r2SCAN+rVV10 shifted to the HSE06 gap run on NH4InBr4 in I41/a, No. 88 finished: no(589 nm) = 1.84, real part of the refractive index for E ∥ c at 589 nm = 1.83
r2SCAN shifted to the HSE06 gap with spin–orbit coupling run on MgCdTe2 in P3m1, No. 156 finished: no(589 nm) = 3.11, real part of the refractive index for E ∥ c at 589 nm = 3.34
r2SCAN shifted to the HSE06 gap run on GdScGe2O7 in C2, No. 5 finished: refractive index (589 nm, 9° from c) = 1.82, nb(589 nm) = 1.85, refractive index at 589 nm nearly normal to the bc plane = 1.87
r2SCAN+U shifted to the HSE06 gap run on CrSb(PO4)2 in P21/m, No. 11 finished: index of refraction at 31° to the a-axis for a wavelength of 589 nm = 1.83, nb(589 nm) = 1.91, refractive index (589 nm, 20° from c) = 1.92
r2SCAN shifted to the HSE06 gap run on YGa2BO6 in C2/c finished: refractive index at 589 nm nearly normal to the bc plane = 1.78, nb(589 nm) = 1.81, refractive index (589 nm, 6° from c) = 1.84
r2SCAN+rVV10 shifted to the HSE06 gap run on CsBiGeTe3 in P21/m, No. 11 finished: nb(589 nm) = 3.86, index of refraction at 32° to the a-axis for a wavelength of 589 nm = 3.41, refractive index (589 nm, 56° from c) = 4.21
r2SCAN+U+rVV10 shifted to the HSE06 gap run on In2GaCrBr6 in R-3, No. 148 finished: no(589 nm) = 3.20, real part of the refractive index for E ∥ c at 589 nm = 2.32
r2SCAN+U shifted to the HSE06 gap run on BaCo2(PO4)2 in P-3 finished: no(589 nm) = 1.63, real part of the refractive index for E ∥ c at 589 nm = 1.64
r2SCAN shifted to the HSE06 gap run on ReP4 in Pbca finished: a-axis refractive index at 589 nm = 4.32, nb(589 nm) = 4.86, real part of the refractive index for E ∥ c at 589 nm = 4.61
r2SCAN+U shifted to the HSE06 gap run on CaCdCoF6 in P-31c, No. 163 finished: no(589 nm) = 1.54, real part of the refractive index for E ∥ c at 589 nm = 1.50
r2SCAN+rVV10 shifted to the HSE06 gap run on K2ThSnS4 in P2/m, No. 10 finished: index of refraction at 589 nm for light polarized perpendicular to the ab-plane = 2.39, nb(589 nm) = 2.68, a-axis refractive index at 589 nm = 2.81
r2SCAN shifted to the HSE06 gap run on AgCdGaF6 in P-31c finished: no(589 nm) = 1.54, real part of the refractive index for E ∥ c at 589 nm = 1.52